Computed values

PBEsol on r²SCAN+rVV10 geometries gives a freestanding HfO₂ membrane with (100) faces and 6 cation layers, derived from the polar oIII polymorph (Pca2_1) (polar c axis, 1 O adsorbed as peroxide per 25 Å² cell on each surface) (remark: not checked against measurements) a surface energy per unit area (mean of both faces, relative to the crystal and free O2 at 0 K) of 1.6 J/m², an E − E_ref (ref.: bulk monoclinic P21/c with isolated O₂ at 0 K) of 478.3 meV per cation, a bulk energy of the parent phase with respect to monoclinic P21/c bulk of 60.0 meV per cation, a reaction energy per O added to the bare film as a peroxide from O₂ (negative if favourable) of -0.065 eV and a magnitude of the vacuum potential step across the slab of 0.00 eV.

LDA on r²SCAN+rVV10 geometries gives an unsupported (110) nanosheet comprising 8 cationic layers of m-ZrO₂ (P21/c) (39 Å² surface cell, 1 HF added to each of the top and bottom faces) (remark: not checked against measurements) a surface energy per unit area (mean of both faces, relative to the crystal and free HF at 0 K) of 0.5 J/m², an E − E_ref (ref.: bulk monoclinic P21/c with isolated HF at 0 K) of 163.3 meV per cation and a reaction energy per HF taken up by the bare film (negative if exothermic) of -2.454 eV.

one-shot HSE06 on r²SCAN+rVV10 orbitals and geometries predicts that a free-standing (001) film of 11 cation layers cut from rutile (P42/mnm) SnO2 (bare) (remark: not checked against measurements) has a surface energy per unit area (mean of both faces) of 2.1 J/m² and an E − E_bulk(rutile, P42/mnm) of 526.6 meV per cation.

r²SCAN on r²SCAN+rVV10 geometries gives a free-standing (101) film of 12 cation layers cut from non-polar orthorhombic (Pbcn) Hf0.5Zr0.5O2 (indexed on a 4.9 × 5.7 × 5.2 Å cell, Hf and Zr in alternate planes, bare) (remark: not checked against measurements) a surface energy per unit area (mean of both faces) of 1.6 J/m², a relative energy with the bulk monoclinic (P21/c) phase set to zero of 446.6 meV per cation, a bulk energy of the parent phase with respect to monoclinic P21/c bulk of 107.4 meV per cation and a magnitude of the vacuum potential step across the slab of 0.07 eV.

r²SCAN on r²SCAN+rVV10 geometries gives an isolated MgO(110) slab of 10 cation planes built from the B1 (Fm-3m) phase (in-plane lattice constants optimized, areas taken before relaxation, unpassivated) (remark: not checked against measurements) a surface energy per unit area (mean of both faces) of 2.3 J/m², an energy relative to the bulk rock salt (Fm-3m) phase of 362.8 meV per cation and a magnitude of the vacuum potential step across the slab of 0.00 eV.

one-shot HSE06 on r²SCAN+rVV10 orbitals and geometries gives free-standing TiO₂ in the rutile structure (P42/mnm, (100) slab, thickness = 6 cation layers) (in-plane lattice constants optimized, areas taken before relaxation, unpassivated) (remark: not checked against measurements) a surface energy per unit area (mean of both faces) of 0.7 J/m².